DFT (PBEsol) predicts that Al1 Ga1 Li1 Sc2 [Pmc2_1, orthorhombic] has an average volume per atom of 19.2 Å^3/atom.